Formula & Symmetry & Functional & Remark & ΔH$_f$ [eV per atom] & experiment \\
\hline
NbS2 & Pa-3 & rVV10 & - & -0.8 & NbS2 (phase not stated): formation enthalpy -356 kJ/mol, or -1.23 eV/atom (298.15 K) \\
Ba3 O9 Sc1 Ti2 & P$\bar{3}$m1, No. 164 & GGA-PBEsol & - & -3.2 & - \\
B2 O7 Pb2 Si1 & P$\bar{4}$2$_1$m, No. 113 & r²SCAN & - & -2.3 & - \\
Au7 Nb6 & R$\bar{3}$m, No. 166 & HSE & doubtful: it includes the strain energy of another functional's geometry & 0.2 & - \\
Sn3 Ti5 & P6$_3$/mcm, No. 193 & r²SCAN & - & -0.4 & - \\
Ba2AgAuTe2F2 & P-4m2 & GGA-PBEsol & - & -2.0 & - \\
Cs3Au2I & P4/mmm & DFT-LDA & - & -0.8 & - \\
Mg4La4BiSb3O2 & Amm2 & optB86b-vdW & doubtful: it includes the strain energy of another functional's geometry & -1.4 & - \\
Au5 Mn2 Sb1 & I4/mmm, No. 139 & r²SCAN & - & -0.1 & - \\
B11 TiAu & - & GGA-PBEsol & - & -0.5 & - \\
Nb1 Sn1 Ta1 Te6 & Cm, No. 8 & HSE & doubtful: it includes the strain energy of another functional's geometry & -0.4 & - \\
Ag2 Ge1 S2 Se2 Zn1 & Fmm2, No. 42 & HSE & - & -0.4 & - \\